Computed values

Calculations on Co₂Ni₅Ir (I4/mmm) with PET-OMat-S (machine-learned potential) (remark: doubtful: the cell and its end members may not have kept one structure) yield a mixing energy relative to CoIr₃ and CoNi₃ in the Pm3̄m structure of 6.536 meV atom⁻¹.